Calculated properties

amorphous form of InGaZnO₄, In atom (bonded to 6 O; 3.71 Å from the defect) at interstitial H (charge -1; as H on metal; nearest metals Zn at 1.7 Å, In at 1.8 Å, Zn at 2.8 Å, In at 2.8 Å and Ga at 2.9 Å) by r2SCAN (remark: such values missed their lab check, which had only other elements; a learned potential made the glass; usually not the lowest form at this charge) => quadrupole coupling C_Q of ¹¹⁵In -321 MHz, field-gradient asymmetry η 0.67
a-InGaZnO (In:Ga:Zn = 4:1:1), In atom (bonded to 6 O; to 5 O without the defect; 2.76 Å from the defect) at interstitial H (charge +1; as a hydroxyl; nearest metals Zn at 2.2 Å, Zn at 2.3 Å, In at 2.7 Å, In at 2.7 Å and In at 2.8 Å) by HSE06 on r²SCAN geometries (remark: such values missed their lab check, which had only other elements; a learned potential made the glass; includes a lasting rearrangement of the glass) => quadrupole coupling C_Q of ¹¹⁵In 334 MHz
a-InGaZnO (In:Ga:Zn = 3:1:2), In atom (bonded to 6 O at 2.08 to 2.32 Å), defect-free, quenched sample 4 by r²SCAN with semicore states (remark: such values missed their lab check, which had only other elements; a learned potential made the glass) => quadrupole coupling C_Q of ¹¹⁵In -156 MHz
amorphous In-Ga-Zn oxide (In:Ga:Zn = 3:2:1), In atom (bonded to 5 O; 3.39 Å from the defect) at an O vacancy holding one H (charge +1; as H on metal; the missing O was bonded to 2 In and 2 Ga; nearest metals Ga at 2.1 Å, In at 2.2 Å, In at 2.2 Å, Ga at 2.4 Å and In at 3.5 Å) by HSE06 on r²SCAN geometries (remark: such values missed their lab check, which had only other elements; a learned potential made the glass) => quadrupole coupling C_Q of ¹¹⁵In 140 MHz
amorphous In-Ga-Zn oxide (In:Ga:Zn = 5:1:3), In atom (bonded to 5 O; 2.89 Å from the defect) at interstitial H (charge +1; as a hydroxyl; nearest metals Zn at 2.3 Å, In at 2.6 Å, In at 2.7 Å, In at 2.8 Å and In at 2.9 Å) by HSE06 on r²SCAN geometries (remark: such values missed their lab check, which had only other elements; a learned potential made the glass) => quadrupole coupling C_Q of ¹¹⁵In -201 MHz
amorphous form of In₂O₃, In atom (bonded to 6 O; 3.91 Å from the defect) at an O vacancy (charge +2; the missing O was bonded to 3 In; nearest metals In at 2.1 Å, In at 2.1 Å, In at 2.3 Å, In at 3.5 Å and In at 3.6 Å) by HSE06 on r²SCAN geometries (remark: such values missed their lab check, which had only other elements; a learned potential made the glass; includes a lasting rearrangement of the glass) => quadrupole coupling C_Q of ¹¹⁵In 224 MHz
a-In-Ga-O (cation ratio In:Ga = 1:1), In atom (bonded to 4 O at 2.00 to 2.14 Å), defect-free, quenched sample 4 by HSE06 on r²SCAN geometries (remark: such values missed their lab check, which had only other elements; a learned potential made the glass; the sign means little, as η is near 1) => quadrupole coupling C_Q of ¹¹⁵In -342 MHz
a-In-Ga-O (cation ratio In:Ga = 3:1), In atom (bonded to 5 O; 2.65 Å from the defect) at interstitial H (charge -1; as a hydroxyl; nearest metals In at 2.6 Å, In at 2.6 Å, In at 3.2 Å, Ga at 3.2 Å and In at 3.3 Å) by LAK on r²SCAN geometries (remark: such values missed their lab check, which had only other elements; a learned potential made the glass; it may ionize in a larger cell; metals trap two of the electrons, and in HSE06 such forms are almost never as stable as charge +1) => quadrupole coupling C_Q of ¹¹⁵In 170 MHz
a-InGaZnO (In:Ga:Zn = 4:2:3), In atom (bonded to 6 O and 1 H; to 6 O without the defect; 2.30 Å from the defect) at an O vacancy holding one H (charge -1; as H on metal; the missing O was bonded to 3 In; nearest metals In at 1.7 Å, In at 2.1 Å, In at 2.3 Å, Ga at 3.0 Å and Zn at 3.1 Å) by LAK on r²SCAN geometries (remark: such values missed their lab check, which had only other elements; a learned potential made the glass; it may ionize in a larger cell; metals trap two of the electrons, and in HSE06 such forms are almost never as stable as charge +1) => quadrupole coupling C_Q of ¹¹⁵In -194 MHz
a-In-Zn-O (cation ratio In:Zn = 1:3), In atom (bonded to 5 O; 2.07 Å from the defect) at an O vacancy (charge +2; the missing O was bonded to 1 In and 3 Zn; nearest metals In at 2.1 Å, Zn at 2.3 Å, Zn at 2.7 Å, Zn at 3.1 Å and Zn at 3.2 Å) by LAK on r²SCAN geometries (remark: such values missed their lab check, which had only other elements; a learned potential made the glass; the sign means little, as η is near 1) => quadrupole coupling C_Q of ¹¹⁵In -135 MHz
amorphous In-Ga-Zn oxide (In:Ga:Zn = 2:1:1), In atom (bonded to 4 O; to 5 O without the defect; 2.61 Å from the defect) at interstitial H (charge +1; as a hydroxyl; nearest metals Zn at 2.5 Å, In at 2.5 Å, In at 2.6 Å, Ga at 2.7 Å and In at 3.1 Å) by HSE06 on r²SCAN geometries (remark: such values missed their lab check, which had only other elements; a learned potential made the glass) => quadrupole coupling C_Q of ¹¹⁵In 241 MHz
a-In-Zn-O (cation ratio In:Zn = 1:1), In atom (bonded to 5 O; 3.97 Å from the defect) at interstitial H (charge -1; as H on metal; nearest metals Zn at 1.7 Å, Zn at 1.8 Å, In at 2.2 Å, Zn at 3.3 Å and Zn at 3.3 Å) by r2SCAN (remark: such values missed their lab check, which had only other elements; a learned potential made the glass; usually not the lowest form at this charge; includes a lasting rearrangement of the glass) => quadrupole coupling C_Q of ¹¹⁵In -105 MHz, field-gradient asymmetry η 0.65